Q: What does hybrid DFT (HSE06) give for Ca2CdZnSe2S2 (space group Pmm2) (1 + 1 superlattice)?
A: The mass per unit volume is 3.494 g/cm³, the average nearest-neighbor distance is 2.550 Å, the lattice parameter along the a axis is 4.339 Å, the unit-cell parameter b is 8.515 Å, the unit-cell parameter c is 6.173 Å and the average nearest-neighbor distance around Se (CN = 4) is 2.702 Å.

Q: What does TASK give for monoclinic BaMg2O8Sr (space group C2, No. 5) (superlattice, 2/2 stacking)?
A: The effective mass of electrons is 1.48 m_0.

Q: What does PET-OMat-S (machine-learned potential) give for Cd2C3 (space group C2/m) (remark: doubtful)?
A: The Voigt–Reuss–Hill shear modulus is 24.38 GPa, the Hill-averaged Young's modulus is 66.09 GPa, the highest zone-center phonon frequency of the computed cell is 1692 cm^-1, the ν_H is 0.355, the polycrystalline longitudinal sound velocity is 4.421 km s⁻¹ and the transverse acoustic velocity v_T in polycrystalline form is 2.095 km s⁻¹.

Task: estimate the PET-OMat-S (machine-learned potential) result for cubic Co4FeNb (space group F-43m, No. 216).
Answer: Voigt–Reuss–Hill shear modulus 64.86 GPa, Hill-averaged Young's modulus 172.8 GPa, second-order elastic constant C11 246.2 GPa, second-order elastic constant C12 133.4 GPa, second-order elastic constant C44 71.22 GPa and ν_H 0.332

Task: estimate the hybrid DFT (HSE06) result for BaSrMg2P2H2 (space group P3m1) (1 + 1 superlattice).
Answer: effective mass of electrons 0.39 m_0

Task: estimate the PBEsol+DMFT result for tetragonal Fe3PdPt (space group I4mm, No. 107).
Answer: largest screened d-shell local moment in the paramagnetic phase 2.448 μ_B and max. d-shell μ_inst 2.717 μ_B

Q: What does DFT-LDA give for tetragonal Al6TiZr (space group P4/nmm, No. 129) (superlattice, 2/2 stacking)?
A: The calculated band gap is 0.00 eV.

Q: What does BLYP give for tetragonal CaPPd2Si (space group I4mm, No. 107) (remark: doubtful: it includes the strain energy of another functional's geometry)?
A: The formation energy per atom is -0.77 eV atom⁻¹.

Task: estimate the HSE06+D3 result for a 2D slab of NiO2.
Answer: conduction band minimum below the vacuum level 6.72 eV

Task: estimate the hybrid DFT (HSE06) result for Ti2CrWMn2 (space group P4mm) (1 + 1 superlattice).
Answer: formation energy per atom 0.59 eV atom⁻¹

Task: estimate the DFT (r2SCAN) result for rhombohedral CHf2In (space group R-3m, No. 166).
Answer: cell volume per atom 17.6 Å³/atom

Task: estimate the HSE12 result for orthorhombic CuLiP2Sr2 (space group Pmm2, No. 25) (superlattice, 1/1 stacking).
Answer: cell volume per atom 21.6 Å³/atom